Computed values

Al2F9In (space group P4/mmm, No. 123), pressurized to 3 GPa by mBJ -> average electron effective mass 0.79 m_e
Ti3ZrNb2N6 (space group P3m1), at 4 GPa by PET-OMAD-S (machine-learned potential) -> volume per atom 10.0 Å^3/atom
α-quartz silica (space group P3_221, No. 154) by WC -> calculated band-gap energy 5.81 eV; vs expt.: band gap 9.0 eV (quartz, approximate)
Cs2CuI6In (space group Fm-3m, No. 225), pressurized to 4 GPa by PBE -> length of lattice vector a 11.24 Å, calculated density 5.633 g/cc, avg. NN distance rNN 2.990 Å, minimum distance from Cu to its nearest neighbors 2.721 Å, longest center-to-vertex distance in the Cu coordination polyhedron 2.721 Å, (V − V0)/V0 -13.12 %
Sc2InAlGaN5 (space group Cm), +3% biaxial strain in the (001) plane by HSE06 -> calculated lowest direct band-gap energy E_dir 2.941 eV
MoCrC2 (space group P63/mmc), +1% biaxial strain in the (0001) plane by PBEsol -> ε⊥ (normal to the (0001) plane) -0.490 %
In4SSe2Te (space group P3m1, No. 156) by PBE+D3(BJ) -> volume per atom 29.9 Å^3/atom
CO2 (carbon dioxide) (space group P6_222, No. 180), pressurized to 9 GPa by HSE06 -> calculated lowest direct band-gap energy E_dir 8.829 eV
Mg4O5Zn (space group R-3m, No. 166), +3% biaxial strain parallel to (10-10), zero out-of-plane strain by PBE -> calculated lowest direct band-gap energy E_dir 2.754 eV
BO4Sb (space group P3_121, No. 152) by SevenNet-0 (machine-learned potential) -> volume per atom 12.2 Å^3/atom
Cl2Li5PS4 (space group Amm2, No. 38), uniaxial strain ε = -1.5% along [010] by LDA -> average electron effective mass 1.18 m_e
rhombohedral AlBiO3 (space group R3c, No. 161), +2% biaxial strain parallel to (0001), zero out-of-plane strain by PBE -> E_strain 10.77 meV per atom, avg. in-plane stress (+ = tension) 7.197 GPa
K2PtCl6 (potassium hexachloroplatinate) (space group Fm-3m, No. 225), at the lattice parameters of K2PtBr6 by PBE -> average electron effective mass 1.03 m_e
AlGaP2 (space group P3m1, No. 156), pressurized to 2 GPa by GFN1-xTB (tight binding) -> frequency of the lowest Γ-point optical mode (negative values denote imaginary frequencies) 80.03 cm-1
Ba2CaO12SrTi4 (space group I4/mmm, No. 139), under biaxial strain of +2% in the (110) plane by r2SCAN+rVV10 -> E_strain 10.35 meV per atom, avg. in-plane stress (+ = tension) 6.595 GPa
Al8CuIr2Ru (space group Cmmm, No. 65) by PBEsol -> density of states within about 0.4 eV of the Fermi energy 0.425 states/eV per atom